TiN (space group Fm-3m), in biaxial tension in (100), equal strains in the plane, free along its normal by r²SCAN (remark: past the first instability in r2SCAN) -> length of the most stretched Ti–N bond at 18% biaxial strain 2.497 Å, length of the most stretched Ti–N bond at 20% biaxial strain 2.539 Å